Relaxed structures from a DFT study of S on O's site near the interface of amorphous HfO2 on monolayer MoS2

They can include metastable forms and reference structures, such as a clean host or a free molecule. Learned potentials proposed many of the starting structures, and made any amorphous part.

A periodic cell (H8Hf46Mo16O95S33, charge +2), relaxed in r2SCAN+rVV10:
198
Lattice="12.6898 0 0 0 10.9897 0 0 0 19.6023" pbc="T T T"
S 1.329 1.389 1.517
S 4.477 1.398 1.525
S 7.647 1.393 1.492
S 10.848 1.402 1.519
S 6.062 4.135 1.511
S 9.265 4.122 1.507
S 12.441 4.125 1.507
S 1.335 6.881 1.504
S 4.463 6.902 1.549
S 7.652 6.885 1.489
S 10.848 6.868 1.467
S 2.922 9.647 1.513
S 6.063 9.646 1.534
S 12.453 9.639 1.468
S 9.254 9.659 1.497
S 2.902 4.133 1.552
Mo 9.249 5.973 3.035
Mo 12.432 5.968 3.048
Mo 1.331 8.714 3.049
Mo 7.658 8.714 3.046
Mo 10.86 8.709 3.009
Mo 2.9 0.476 3.087
Mo 6.073 0.482 3.077
Mo 9.239 0.486 3.051
Mo 12.428 0.459 3.057
Mo 1.318 3.213 3.092
Mo 4.493 3.222 3.091
Mo 7.663 3.225 3.05
Mo 10.849 3.232 3.076
Mo 2.903 5.967 3.093
Mo 6.078 5.973 3.064
Mo 4.491 8.728 3.093
S 1.291 1.366 4.622
S 4.49 1.389 4.646
S 7.659 1.403 4.623
S 10.819 1.379 4.615
S 6.096 4.147 4.619
S 9.246 4.154 4.611
S 12.425 4.161 4.629
S 1.316 6.889 4.625
S 4.502 6.886 4.641
S 7.675 6.892 4.6
S 10.83 6.891 4.576
S 2.894 9.628 4.639
S 6.095 9.635 4.641
S 9.267 9.605 4.551
S 12.43 9.604 4.579
S 2.913 4.136 4.659
H 9.003 10.1 6.638
H 11.432 7.402 6.837
H 9.053 3.345 6.99
O 2.422 1.942 7.14
O 12.058 2.574 7.265
H 6.284 5.48 7.289
O 11.929 10.655 7.26
O 9.166 10.771 7.314
O 12.242 7.511 7.356
Hf 10.734 1.178 7.463
O 6.648 6.36 7.476
O 5.347 3.886 7.708
O 1.645 4.745 7.675
O 3.65 6.61 7.736
O 9.002 2.802 7.798
O 4.306 9.803 7.796
O 1.911 9.784 7.997
O 5.194 1.092 8.189
Hf 1.04 2.806 8.243
O 11.16 4.995 8.187
Hf 3.11 0.52 8.305
Hf 3.663 4.717 8.316
O 7.577 8.986 8.423
Hf 12.664 9.296 8.414
Hf 6.638 2.576 8.464
Hf 0.188 5.864 8.54
Hf 3.259 8.255 8.656
Hf 5.982 10.196 8.797
O 1.324 7.503 9.114
O 7.511 0.663 9.188
Hf 7.233 7.061 9.16
O 1.005 1.126 9.302
O 7.631 4.45 9.337
O 9.183 6.503 9.268
O 10.449 0.762 9.388
Hf 9.725 4.468 9.391
O 10.718 8.874 9.4
Hf 9.117 10.078 9.355
O 2.968 3.109 9.465
O 5.323 8.107 9.559
O 0.714 4.199 10.054
O 3.146 0.165 10.314
O 6.103 2.631 10.333
O 3.766 5.39 10.303
O 12.122 6.511 10.385
O 0.444 9.658 10.377
O 11.119 3.255 10.513
O 5.759 10.609 10.736
O 3.083 8.257 10.778
O 8.419 8.566 10.824
Hf 10.168 7.392 10.897
O 8.574 2.668 11.026
O 6.539 6.194 11.005
Hf 1.127 0.462 11.177
Hf 2.456 3.954 11.219
Hf 0.844 7.861 11.212
Hf 7.109 1.057 11.275
Hf 10.333 1.596 11.27
Hf 7.18 4.234 11.325
O 10.109 5.353 11.293
Hf 4.644 6.981 11.288
O 8.883 10.96 11.266
Hf 12.063 4.738 11.691
Hf 4.006 10.165 11.845
O 1.363 5.597 11.954
O 1.715 2.252 12.112
O 11.621 8.227 12.102
O 12.005 0.754 12.162
S 5.108 3.486 12.526
O 5.276 8.604 12.475
O 2.064 10.241 12.499
O 6.476 2.5 12.832
Hf 8.208 9.334 12.753
O 9.226 7.413 12.98
O 7.16 0.04 13.142
O 4.469 0.529 13.131
O 8.189 4.631 13.079
O 3.835 6.502 13.129
O 1.543 7.901 13.05
O 9.789 1.742 13.264
O 12.29 3.606 13.351
O 9.911 9.856 13.49
O 2.772 4.116 13.601
O 12.124 6.165 13.656
Hf 1.792 6.094 13.995
Hf 11 7.968 14.048
Hf 11.161 0.381 14.116
Hf 1.337 2.624 14.161
O 5.992 5.952 14.335
Hf 8.606 3.038 14.363
Hf 8.036 6.293 14.426
Hf 5.039 7.781 14.353
O 7.174 8.337 14.406
Hf 1.58 9.465 14.4
Hf 5.831 0.815 14.501
O 12.227 9.616 14.492
O 1.706 0.553 14.68
Hf 4.608 4.519 14.752
O 3.519 9.043 14.862
O 9.979 6.186 15.145
Hf 11.573 4.816 15.214
O 12.432 1.796 15.328
O 4.8 2.459 15.269
O 0.936 4.575 15.321
O 1.266 7.536 15.388
O 7.49 1.8 15.462
O 10.175 3.307 15.493
O 7.791 4.535 15.554
O 3.353 5.884 15.581
O 5.659 10.24 15.658
O 10.168 0.578 15.786
O 9.95 8.717 15.85
O 2.276 2.615 16.11
O 5.22 7.796 16.4
O 11.962 6.502 16.494
O 7.858 6.94 16.488
Hf 7.058 8.878 16.648
O 1.62 9.671 16.647
Hf 1.276 0.716 16.715
O 5.26 4.521 16.718
Hf 3.863 9.477 16.878
Hf 11.242 2.076 17.059
Hf 10.149 7.13 17.123
O 8.065 10.543 17.06
Hf 4.211 2.389 17.208
O 11.838 4.064 17.175
O 3.317 0.509 17.343
Hf 1.223 3.986 17.313
Hf 0.791 7.728 17.274
Hf 10.242 10.196 17.326
O 12.064 0.121 17.372
Hf 7.22 5.088 17.39
Hf 7.755 1.553 17.468
Hf 3.767 6.005 17.564
O 5.829 1.507 17.934
O 1.603 5.923 17.891
O 3.023 7.921 17.86
O 11.57 8.488 17.928
O 0.55 2.197 18.01
O 7.827 3.421 18.134
O 3.222 3.981 18.101
O 9.732 1.247 18.177
O 9.164 5.668 18.246
O 8.896 8.548 18.223
O 5.628 9.483 18.151
O 5.689 6.121 18.548
H 5.798 10.37 18.509
H 9.557 4.922 18.717
H 5.864 6.852 19.153
H 8.795 8.45 19.177

A periodic cell (H8Hf46Mo16O95S33, charge +1, net moment 1 μB), relaxed in r2SCAN+rVV10:
198
Lattice="12.6898 0 0 0 10.9897 0 0 0 19.6023" pbc="T T T"
S 1.341 1.385 1.529
S 4.486 1.392 1.537
S 7.659 1.388 1.499
S 10.861 1.396 1.527
S 6.072 4.13 1.518
S 9.277 4.117 1.513
S 12.455 4.12 1.519
S 1.348 6.876 1.517
S 7.663 6.879 1.494
S 10.861 6.863 1.476
S 2.933 9.642 1.524
S 6.076 9.64 1.542
S 12.465 9.634 1.48
S 9.269 9.655 1.506
S 2.914 4.129 1.565
S 4.475 6.897 1.556
Mo 9.261 5.967 3.041
Mo 10.872 8.704 3.02
Mo 2.912 0.471 3.1
Mo 6.085 0.477 3.086
Mo 9.252 0.482 3.059
Mo 12.439 0.455 3.068
Mo 1.33 3.209 3.107
Mo 4.507 3.217 3.102
Mo 7.674 3.221 3.057
Mo 10.86 3.225 3.085
Mo 2.917 5.965 3.106
Mo 6.09 5.968 3.069
Mo 12.444 5.963 3.06
Mo 1.343 8.709 3.062
Mo 4.504 8.722 3.101
Mo 7.671 8.709 3.054
S 1.301 1.36 4.634
S 7.672 1.398 4.629
S 10.828 1.373 4.625
S 6.109 4.144 4.629
S 9.257 4.149 4.619
S 12.434 4.155 4.64
S 1.327 6.885 4.639
S 4.521 6.882 4.646
S 7.687 6.886 4.608
S 10.838 6.884 4.584
S 6.108 9.629 4.648
S 9.278 9.602 4.562
S 12.44 9.599 4.592
S 4.504 1.383 4.658
S 2.929 4.132 4.672
S 2.908 9.622 4.651
H 8.989 10.082 6.674
H 11.34 7.414 6.908
O 2.423 1.916 7.13
H 9.029 3.346 7.054
O 12.052 2.549 7.257
O 11.925 10.641 7.275
O 9.159 10.759 7.341
H 6.324 5.426 7.366
O 12.183 7.503 7.374
Hf 10.728 1.159 7.499
O 6.668 6.324 7.513
O 1.597 4.749 7.606
O 3.613 6.66 7.57
O 5.35 3.881 7.76
O 4.307 9.8 7.836
O 8.979 2.792 7.854
O 1.91 9.773 8.012
Hf 1.044 2.807 8.218
Hf 3.628 4.778 8.203
O 11.114 4.953 8.248
Hf 3.106 0.508 8.329
O 5.179 1.095 8.257
Hf 12.661 9.277 8.436
Hf 0.144 5.838 8.545
O 7.569 8.973 8.467
Hf 6.616 2.576 8.593
Hf 3.254 8.224 8.649
Hf 5.985 10.202 8.849
O 1.305 7.495 9.094
O 7.511 0.663 9.234
Hf 7.227 7.029 9.213
O 1.031 1.144 9.313
O 9.169 6.457 9.323
O 10.467 0.735 9.417
O 2.97 3.169 9.402
O 7.572 4.434 9.432
O 10.712 8.862 9.419
Hf 9.104 10.069 9.396
Hf 9.68 4.408 9.474
O 5.306 8.063 9.562
O 0.692 4.231 9.993
O 3.608 5.571 10.101
O 3.161 0.177 10.338
O 12.129 6.516 10.399
O 0.451 9.666 10.392
O 6.071 2.571 10.482
O 11.162 3.225 10.547
O 3.065 8.279 10.781
O 8.433 8.542 10.841
O 5.795 10.572 10.786
Hf 10.188 7.368 10.918
O 8.629 2.692 10.951
Hf 2.465 3.985 11.149
O 6.531 6.184 11.054
Hf 1.147 0.475 11.192
Hf 0.865 7.86 11.211
Hf 10.351 1.582 11.299
O 10.148 5.334 11.331
Hf 4.616 6.941 11.272
O 8.898 10.947 11.309
Hf 7.132 1.042 11.416
Hf 7.169 4.187 11.455
Hf 12.082 4.718 11.694
Hf 4.031 10.179 11.874
O 1.363 5.583 11.957
O 1.706 2.31 12.086
O 11.634 8.216 12.127
O 12.035 0.745 12.194
S 4.82 3.847 12.234
O 5.216 8.56 12.486
O 2.086 10.27 12.524
Hf 8.238 9.281 12.771
O 6.946 2.418 12.995
O 9.254 7.39 13.006
O 4.544 0.625 13.06
O 8.269 4.686 13.103
O 3.786 6.455 13.113
O 1.545 7.905 13.058
O 7.129 10.872 13.188
O 9.815 1.731 13.279
O 12.282 3.609 13.381
O 9.934 9.836 13.516
O 2.696 4.111 13.736
O 12.14 6.162 13.689
Hf 1.747 6.084 14.016
Hf 11.158 0.375 14.144
Hf 11.021 7.962 14.075
Hf 1.312 2.624 14.172
Hf 8.544 3.013 14.342
O 5.987 5.904 14.282
Hf 5.007 7.722 14.347
Hf 8.036 6.287 14.449
O 7.154 8.301 14.401
Hf 1.589 9.473 14.407
Hf 5.892 0.895 14.468
O 12.237 9.609 14.528
O 1.711 0.563 14.691
Hf 4.566 4.491 14.691
O 3.542 9.072 14.846
O 4.776 2.483 15.239
Hf 11.541 4.803 15.239
O 9.976 6.192 15.179
O 12.429 1.778 15.357
O 0.898 4.589 15.379
O 1.284 7.547 15.399
O 10.181 3.276 15.504
O 7.5 1.802 15.572
O 7.79 4.529 15.568
O 3.391 5.928 15.556
O 5.684 10.328 15.677
O 10.16 0.552 15.811
O 9.92 8.724 15.882
O 2.246 2.619 16.139
O 5.234 7.829 16.378
O 11.961 6.53 16.497
O 7.835 6.947 16.507
Hf 7.057 8.91 16.61
O 1.625 9.684 16.648
Hf 1.257 0.728 16.732
O 5.241 4.527 16.697
Hf 3.878 9.51 16.859
Hf 11.212 2.092 17.065
Hf 10.146 7.135 17.144
Hf 4.198 2.414 17.194
O 11.805 4.083 17.217
O 8.058 10.549 17.156
O 3.31 0.525 17.347
Hf 1.197 3.994 17.343
Hf 0.792 7.744 17.279
O 12.053 0.127 17.404
Hf 7.196 5.09 17.387
Hf 10.233 10.201 17.361
Hf 3.761 6.012 17.546
Hf 7.725 1.561 17.55
O 3.04 7.937 17.841
O 1.603 5.941 17.902
O 11.577 8.496 17.95
O 5.786 1.551 17.993
O 0.527 2.208 18.037
O 3.212 3.996 18.105
O 9.727 1.274 18.209
O 7.797 3.444 18.187
O 9.154 5.666 18.25
O 5.63 9.466 18.152
O 8.913 8.534 18.256
O 5.666 6.146 18.543
H 5.81 10.341 18.532
H 9.546 4.895 18.678
H 5.84 6.947 19.053
H 8.787 8.412 19.203

A periodic cell (H8Hf46Mo16O95S33, charge +2), relaxed in HSE06+D3(BJ):
198
Lattice="12.6898 0 0 0 10.9897 0 0 0 19.6023" pbc="T T T"
S 1.193 1.375 1.511
S 4.355 1.382 1.515
S 7.54 1.381 1.507
S 10.716 1.394 1.542
S 2.774 4.117 1.537
S 5.952 4.12 1.507
S 9.146 4.121 1.531
S 12.306 4.115 1.515
S 1.204 6.868 1.496
S 4.35 6.881 1.523
S 7.547 6.878 1.507
S 10.72 6.864 1.498
S 2.792 9.632 1.5
S 5.949 9.634 1.537
S 9.126 9.644 1.525
S 12.309 9.628 1.482
Mo 12.301 0.45 3.045
Mo 7.542 3.214 3.043
Mo 5.956 5.96 3.034
Mo 9.129 5.963 3.045
Mo 12.312 5.959 3.037
Mo 1.205 8.702 3.023
Mo 7.534 8.704 3.046
Mo 10.731 8.701 3.022
Mo 2.775 0.463 3.053
Mo 5.949 0.472 3.054
Mo 9.117 0.474 3.056
Mo 1.193 3.2 3.064
Mo 4.371 3.208 3.054
Mo 10.725 3.222 3.075
Mo 2.781 5.957 3.052
Mo 4.365 8.712 3.054
S 9.134 9.599 4.549
S 1.173 1.352 4.571
S 4.362 1.378 4.592
S 7.527 1.391 4.591
S 10.701 1.371 4.594
S 2.796 4.127 4.598
S 5.96 4.135 4.574
S 9.12 4.139 4.593
S 12.313 4.151 4.591
S 1.205 6.88 4.575
S 4.377 6.872 4.577
S 7.537 6.877 4.576
S 10.719 6.879 4.565
S 2.773 9.615 4.584
S 5.953 9.624 4.595
S 12.316 9.597 4.552
H 8.949 10.147 6.681
H 11.412 7.413 6.828
O 2.294 1.879 7.001
H 8.948 3.427 7.057
O 11.948 2.639 7.227
O 11.87 10.752 7.235
O 12.22 7.554 7.334
H 6.382 5.499 7.431
O 9.106 10.807 7.363
Hf 10.645 1.24 7.486
O 1.604 4.846 7.577
O 6.722 6.392 7.59
O 3.587 6.793 7.589
O 5.413 4.016 7.781
O 8.924 2.884 7.86
O 4.298 9.963 7.878
O 1.896 9.929 8.009
Hf 1 2.894 8.056
Hf 3.662 4.897 8.126
Hf 3.103 0.692 8.341
O 5.176 1.243 8.3
O 11.163 5.085 8.323
Hf 12.646 9.373 8.333
Hf 0.196 5.946 8.591
Hf 3.233 8.384 8.626
O 7.543 9.078 8.55
Hf 6.608 2.708 8.698
Hf 5.981 10.352 8.869
O 3.028 3.145 9.147
O 1.277 7.668 9.092
O 7.49 0.79 9.296
O 1.055 1.367 9.341
Hf 7.234 7.134 9.276
O 10.432 0.807 9.416
O 9.153 6.512 9.354
O 10.72 8.889 9.386
Hf 9.132 10.109 9.415
Hf 9.716 4.489 9.507
O 7.609 4.436 9.571
O 5.282 8.127 9.565
O 0.718 4.281 9.934
O 3.607 5.509 10.087
O 0.356 9.858 10.279
O 3.132 0.267 10.373
O 12.299 6.575 10.524
O 6 2.717 10.629
O 11.15 3.27 10.59
O 3.052 8.338 10.748
O 5.74 10.701 10.795
Hf 2.473 3.876 10.913
Hf 10.258 7.398 10.923
O 8.492 8.556 10.874
Hf 1.144 0.55 11.15
O 8.594 2.701 11.076
O 6.452 6.158 11.054
Hf 4.585 6.986 11.217
Hf 0.85 8.144 11.194
Hf 10.351 1.625 11.323
O 10.21 5.396 11.293
O 8.905 10.972 11.324
Hf 7.143 1.102 11.462
Hf 7.127 4.204 11.563
Hf 12.147 4.742 11.762
Hf 4.027 10.203 11.87
O 1.757 2.316 12.113
O 11.64 8.361 12.12
O 12.047 0.779 12.192
O 1.502 5.171 12.199
O 5.281 8.612 12.394
O 1.976 10.114 12.402
S 4.406 3.499 12.531
Hf 8.321 9.31 12.785
O 9.31 7.394 13.03
O 1.456 7.75 13.029
O 6.948 2.425 13.094
O 8.352 4.652 13.141
O 3.835 6.626 13.08
O 4.484 0.488 13.226
O 7.14 10.865 13.161
O 9.844 1.687 13.319
O 12.258 3.514 13.399
O 11.912 6.057 13.46
O 9.997 9.831 13.562
O 3.339 3.933 13.803
Hf 2.108 6.036 13.987
O 6.092 5.986 14.045
Hf 11.247 0.327 14.118
Hf 11.106 7.91 14.082
Hf 1.371 2.57 14.15
Hf 5.137 7.799 14.262
Hf 8.597 2.95 14.368
Hf 8.112 6.295 14.433
O 7.257 8.328 14.401
Hf 1.66 9.379 14.35
Hf 5.948 0.841 14.498
O 1.703 0.493 14.62
O 12.32 9.54 14.554
O 3.643 9.113 14.775
Hf 5.153 4.424 14.952
Hf 11.626 4.751 15.081
O 1.094 4.519 15.164
O 9.961 6.018 15.235
O 12.505 1.774 15.329
O 4.965 2.407 15.415
O 1.618 7.455 15.35
O 10.198 3.284 15.531
O 7.451 4.466 15.5
O 7.607 1.713 15.609
O 3.686 5.738 15.569
O 5.793 10.294 15.726
O 10.274 0.524 15.804
O 9.967 8.655 15.874
O 2.328 2.518 16.084
O 12.059 6.699 16.082
O 5.327 7.822 16.292
O 7.893 6.883 16.493
Hf 7.156 8.869 16.613
O 1.715 9.619 16.583
Hf 1.321 0.667 16.681
Hf 3.973 9.44 16.824
Hf 11.287 2.087 17.03
O 5.355 4.443 16.955
O 11.943 4.144 17.069
Hf 10.283 7.074 17.096
Hf 1.301 3.937 17.222
Hf 0.912 7.701 17.17
O 8.165 10.493 17.193
Hf 4.264 2.302 17.299
Hf 10.324 10.169 17.334
O 12.146 0.086 17.378
O 3.365 0.445 17.356
Hf 7.313 5.083 17.462
Hf 7.808 1.503 17.589
Hf 3.833 5.935 17.577
O 1.657 5.888 17.777
O 3.138 7.871 17.805
O 11.73 8.353 17.904
O 0.57 2.202 17.953
O 5.879 1.522 18.089
O 7.973 3.406 18.125
O 3.226 3.925 18.102
O 5.725 9.339 18.149
O 9.837 1.226 18.182
O 9.083 8.471 18.236
O 9.272 5.655 18.263
O 5.763 6.186 18.545
H 5.903 10.153 18.632
H 9.649 4.898 18.718
H 5.918 7.011 19.014
H 8.985 8.351 19.183

A periodic cell (H8Hf46Mo16O95S33, charge +1, net moment 1 μB), relaxed in HSE06+D3(BJ):
198
Lattice="12.6898 0 0 0 10.9897 0 0 0 19.6023" pbc="T T T"
S 1.28 1.36 1.539
S 4.435 1.366 1.542
S 7.611 1.365 1.521
S 6.023 4.106 1.529
S 9.223 4.101 1.535
S 12.393 4.1 1.535
S 10.804 6.845 1.506
S 1.287 6.853 1.527
S 7.614 6.859 1.518
S 2.873 9.618 1.531
S 9.208 9.627 1.541
S 12.401 9.613 1.503
S 10.803 1.373 1.552
S 2.856 4.102 1.564
S 4.424 6.871 1.558
S 6.023 9.613 1.55
Mo 9.206 5.946 3.049
Mo 10.815 8.683 3.031
Mo 2.857 0.449 3.084
Mo 12.386 0.434 3.068
Mo 6.029 0.452 3.075
Mo 9.197 0.459 3.066
Mo 1.274 3.186 3.092
Mo 4.45 3.193 3.083
Mo 7.619 3.198 3.055
Mo 10.804 3.205 3.085
Mo 2.86 5.94 3.084
Mo 6.034 5.944 3.061
Mo 12.389 5.941 3.057
Mo 1.285 8.687 3.054
Mo 4.446 8.698 3.084
Mo 7.611 8.685 3.058
S 1.256 1.341 4.606
S 4.447 1.361 4.619
S 7.61 1.375 4.605
S 10.78 1.355 4.605
S 2.873 4.109 4.628
S 6.045 4.118 4.598
S 9.2 4.125 4.599
S 12.385 4.132 4.612
S 1.278 6.861 4.604
S 4.458 6.858 4.609
S 7.623 6.86 4.589
S 10.789 6.861 4.573
S 2.853 9.601 4.615
S 6.042 9.607 4.618
S 9.216 9.58 4.553
S 12.391 9.579 4.573
H 9.024 10.096 6.657
H 11.379 7.413 6.873
H 9.045 3.352 7.032
O 2.427 1.912 7.115
O 12.068 2.55 7.254
O 11.935 10.645 7.268
O 9.177 10.765 7.33
H 6.342 5.437 7.389
O 12.207 7.509 7.355
Hf 10.746 1.165 7.488
O 6.704 6.326 7.518
O 1.614 4.756 7.605
O 3.621 6.667 7.577
O 9.004 2.807 7.832
O 5.367 3.903 7.768
O 4.316 9.815 7.836
O 1.92 9.777 7.997
Hf 1.065 2.814 8.203
Hf 3.645 4.791 8.211
O 11.131 4.977 8.238
Hf 3.108 0.512 8.317
O 5.189 1.109 8.25
Hf 12.672 9.283 8.425
Hf 0.161 5.849 8.536
O 7.574 8.999 8.47
Hf 6.622 2.59 8.598
Hf 3.263 8.239 8.637
Hf 5.993 10.229 8.842
O 1.311 7.51 9.085
O 7.52 0.678 9.227
Hf 7.239 7.061 9.207
O 1.066 1.156 9.304
O 9.17 6.464 9.323
O 10.475 0.746 9.405
O 2.974 3.187 9.392
O 7.602 4.411 9.435
O 10.723 8.87 9.406
Hf 9.119 10.084 9.385
Hf 9.702 4.424 9.459
O 5.317 8.072 9.552
O 0.702 4.238 9.991
O 3.622 5.566 10.112
O 3.177 0.175 10.326
O 12.149 6.525 10.387
O 0.467 9.674 10.38
O 6.085 2.583 10.488
O 11.162 3.241 10.542
O 3.079 8.28 10.76
O 8.459 8.554 10.835
O 5.815 10.581 10.778
Hf 10.208 7.378 10.902
O 8.637 2.687 10.968
O 6.534 6.184 11.026
Hf 2.471 3.996 11.144
Hf 1.17 0.481 11.181
Hf 0.882 7.87 11.202
Hf 10.363 1.592 11.289
O 10.168 5.349 11.315
Hf 4.628 6.955 11.258
O 8.912 10.956 11.298
Hf 7.148 1.056 11.415
Hf 7.19 4.192 11.452
Hf 12.095 4.731 11.684
O 1.375 5.592 11.948
Hf 4.055 10.197 11.867
O 1.727 2.313 12.076
O 11.655 8.215 12.11
O 12.052 0.758 12.173
S 4.84 3.85 12.222
O 5.213 8.565 12.476
O 2.111 10.278 12.51
Hf 8.268 9.296 12.763
O 4.583 0.645 13.037
O 6.965 2.431 12.996
O 9.275 7.409 12.999
O 1.576 7.909 13.043
O 8.286 4.701 13.099
O 3.825 6.441 13.104
O 7.153 10.881 13.176
O 9.844 1.743 13.269
O 12.313 3.626 13.364
O 9.962 9.847 13.503
O 2.714 4.123 13.711
O 12.162 6.172 13.686
Hf 1.764 6.09 14.001
Hf 11.189 0.388 14.124
Hf 11.043 7.979 14.056
Hf 1.334 2.637 14.157
Hf 8.572 3.029 14.33
O 6.014 5.915 14.276
Hf 5.027 7.726 14.331
Hf 8.063 6.303 14.449
O 7.171 8.31 14.384
Hf 1.613 9.478 14.392
Hf 5.92 0.917 14.451
O 12.266 9.624 14.491
O 1.724 0.567 14.676
Hf 4.583 4.511 14.675
O 3.565 9.078 14.832
O 4.801 2.501 15.227
Hf 11.568 4.821 15.235
O 10.007 6.22 15.173
O 12.455 1.788 15.337
O 0.921 4.592 15.364
O 1.286 7.557 15.379
O 10.211 3.295 15.482
O 3.407 5.937 15.543
O 7.527 1.818 15.559
O 7.828 4.551 15.563
O 5.707 10.344 15.656
O 10.194 0.562 15.791
O 9.983 8.733 15.871
O 2.269 2.623 16.12
O 5.249 7.849 16.363
O 11.988 6.511 16.52
O 7.856 6.978 16.505
Hf 7.056 8.937 16.592
O 1.654 9.69 16.628
Hf 1.286 0.735 16.711
O 5.262 4.55 16.676
Hf 3.892 9.512 16.843
Hf 11.243 2.095 17.042
Hf 10.184 7.154 17.143
O 8.085 10.553 17.14
Hf 4.222 2.416 17.177
O 11.836 4.074 17.2
O 3.331 0.534 17.329
Hf 1.223 3.995 17.326
Hf 0.823 7.741 17.266
Hf 10.268 10.214 17.337
O 12.081 0.141 17.387
Hf 7.222 5.106 17.377
Hf 7.752 1.571 17.534
Hf 3.78 6.011 17.534
O 3.055 7.94 17.824
O 1.638 5.938 17.892
O 11.63 8.502 17.934
O 5.811 1.558 17.973
O 0.561 2.21 18.015
O 3.237 3.996 18.083
O 5.642 9.504 18.132
O 9.751 1.284 18.182
O 7.808 3.454 18.167
O 9.175 5.68 18.24
O 8.994 8.563 18.262
O 5.678 6.133 18.542
H 5.808 10.39 18.479
H 9.56 4.912 18.668
H 5.854 6.886 19.11
H 8.897 8.501 19.214
